Calculated properties

[DFT (PBEsol)] orthorhombic C2 Ge1 Si2 Sn1 (Imm2), (1 0 0) face, 6.2 Å thick film: electron work function = 4.74 eV
[PBE+D3(BJ)] BiNbC2 (R3m), sheet, 4 layers (remark: doubtful): electron work function = 5.65 eV